Within r2SCAN, O-doped wurtzite Al0.75Sc0.25N with O on 6.25% of anion sites and charge-compensating vacancies on 2.08% of cation sites ((0001) epitaxial film, biaxial strain of -1%, alloy modelled by one Al35Sc12N45O3 SQS, spatially uniform P reversal passing through hexagonal BN-like layers) (remark: the same calculation in r2SCAN+rVV10 missed its lab check; real films switch at far lower fields) is found to have a theoretical intrinsic coercivity from the steepest slope of the polarization-reversal path, forward of 32.3 MV/cm and a theoretical intrinsic coercivity from the steepest slope of the polarization-reversal path, backward of 30.9 MV/cm. Within HSE06, In on Ge's site next to a vacancy of Ge in diamond-cubic Ge [Fd-3m] (net spin 0 μB at charge -1 and 1 μB at charge -2) (remark: it has rearranged away from the named sites; the spin is unsure; depends on the cell's size) is found to have a (−2/−1) defect level above the top of the valence band of 0.40 eV and a (−2/−1) defect level below the bottom of the conduction band of 0.40 eV. a free-standing HfO2 slab (parent phase: polar orthorhombic Pca21, orientation: (101), cation layers: 8) (polar axis along c, 5 H2O adsorbed on each surface per 36 Å² cell) was studied in PBEsol on r²SCAN+rVV10 geometries (remark: not checked against measurements; some molecules are loosely bound and turn easily; sensitive to the arrangement of H), where its vacuum level difference between the polar faces (positive minus negative) equals -3.86 eV. a Σ9 (221)/[1-10] symmetric tilt grain boundary in face-centred cubic Ag (laterally clamped tension normal to the boundary at 0 K, bicrystal with 80 sites, least width 5.8 Å, boundary spacing 14 Å, 450 eV energy cutoff, clean bicrystal length as gauge length, tension counted positive) was studied in RPBE, where its σ_nn(ε = 0%) equals -0.3 GPa, its σ_nn(ε = 3%) equals 2.2 GPa, its σ_nn(ε = 6%) equals 3.9 GPa, its σ_nn(ε = 9%) equals 5.2 GPa, its σ_nn(ε = 10.5%) equals 5.6 GPa and its σ_nn(ε = 11.25%) equals 5.0 GPa. Within ωB97M-V/SMD//B3LYP-D4 with no outer waters, the aqueous [WCl(OH)3(H2O)2] complex (triplet distorted-octahedral complex) is found to have a HOMO energy level (E_HOMO) of -7.602 eV, a LUMO eigenvalue (state may have diffuse character) of 0.578 eV, an implicit solvation energy of -146.6 kJ/mol and an electric dipole moment of 10.70 D. Within r²SCAN ΔSCF on r²SCAN+rVV10 geometries, a Sn atom (in Cl3Sn; bonded to 3 Cl, and to Si of the surface) of reacted SnCl4 (split into Cl3Sn (on Si) and Cl (on Si)) on Si(100)-(2×1):H,OH with one of each on every dimer and all OH along the same edge of the row (surface coverage 0.85 nm⁻²) (remark: its lab check passed, but had no case like this; the surface is metastable, as it has a lower form; its calibration, in a metal, may not carry over; other products may be lower; less sure, as electrons probably drifted into a level that the hole pulls down) is found to have a Sn 3d5/2 binding energy (referenced to the vacuum level of the adsorbate-free surface, calibrated to one measured line) of 491.60 eV. Li_Zn in zinc-blende ZnS was studied in r²SCAN with HSE06 band edges (remark: a further charge may be stable; this method missed its lab check), where its max. stable charge state q equals 0.00 e and its lowest value of q among the stable charge states equals -1 e. An O atom (in C4H9O; bonded to C, and to 2 Mo of the surface) of reacted Hf(OtBu)4 (split into C12H27HfO3 (on O) and C4H9O (on Mo)) on Mo(110), with half a layer of O in threefold hollows (2×1) (coverage 0.55 per nm²) was studied in r²SCAN on r²SCAN+rVV10 geometries (remark: other products may be lower), where its ground-state Bader charge of O equals -1.12 e, its Q_Bader of O (final state, incl. core-hole charge) equals -0.73 e and its Bader electron gain ΔN of the adsorbate in response to core ionization (overestimates the transferred charge) equals 0.51. Within r2SCAN, P diffusion along the coincidence interface of Cu(111) with bcc Ta(110) (14:10 surface unit cells, twist angle 10.2°, in-plane strain in Ta of 3.1% and -2.7%) (remark: this method missed its lab check; an idealized interface) is found to have a segregation energy referenced to the solute's lowest-energy site in bulk Cu (negative values favor segregation) of -0.80 eV. Within transition-state theory on rev-vdW-DF2 on r²SCAN+rVV10 geometries, one H2O molecule in amorphous As2Se3 (remark: not checked against measurements; a learned potential made the glass; may hold only below about 10^3 Pa; uncertain by an order of magnitude or more; a real film may be far more permeable; in some cells one of the path's saddles is unconfirmed, so the barrier may be too low, or a lower path may be missing) is found to have a log10 of the permeation coefficient in mol/(m·s·Pa) (low-pressure limit, 25 °C, median of 5 cells) of -20.4. Within r2SCAN, substitutional V on the W site in amorphous W36Si14N50 (average over sites) (remark: not checked against measurements; a learned potential made the glass) is found to have an E_sub with μ_V and μ_W set to the bulk elements of -1.49 eV. Within r2SCAN, an isolated [100] nanowire with a diameter of 0.94 nm, made of Cu3Al [Pmmn, orthorhombic] (24-atom periodic unit of composition Al6Cu18, a shorter than b, T = 300 K, axial transport) (remark: not checked against measurements) is found to have a conductance in the ballistic limit (Fermi energy shifted by -0.2 eV) of 6.88 G₀, a conductance in the ballistic limit (Fermi energy shifted by -0.1 eV) of 8.71 G₀, a conductance in the ballistic limit (Fermi energy shifted by +0.1 eV) of 8.04 G₀ and a conductance in the ballistic limit (Fermi energy shifted by +0.2 eV) of 7.70 G₀.